compound  space group  case  method  remark  surface energy [J/m2]
trigonal La$_2$RbH$_2$S$_2$ (0001) surface  P-3m1  -  DFT (r2SCAN)  -  0.5
orthorhombic intermetallic YPd (111) surface  Cmcm  -  DFT (r2SCAN)  -  1.1
AcRu2B2  Fddd  (101) surface  DFT (PBE)  -  1.5
Ag3Cd2  P-3m1  (01-11) surface  DFT (r2SCAN)  -  0.7
tetragonal CsPd$_2$P$_2$ (cesium palladium phosphide)  I4/mmm  (001) face  DFT (PBE)  -  0.2
orthorhombic K$_3$W$_2$Co$_4$As$_6$ (potassium tungsten cobalt arsenide)  Immm  (001) face  DFT (r2SCAN)  -  0.7
tetragonal Zr$_3$Hg$_2$H$_4$ (zirconium mercury hydride)  I4/mmm  (001) face  r²SCAN+rVV10  -  1.1
NaBiCl6  R-3  (10-11) surface  vdW-DF3-opt2  may be polar  0.2
tetragonal intermetallic Hf$_2$Cd (103) surface  I4/mmm  -  r²SCAN+rVV10  -  1.9
orthorhombic BaNiGe (barium nickel germanide)  Pnma  (103) face, spin polarisation off  DFT (r2SCAN)  -  0.7
cubic intermetallic YRe$_2$ (111) surface  Fd-3m  alternative slab cut  DFT (PBE)  -  2.1
hexagonal intermetallic Li$_2$Ac$_3$Rh$_7$ (10-10) surface  P6$_3$/mmc  -  DFT (r2SCAN)  -  1.2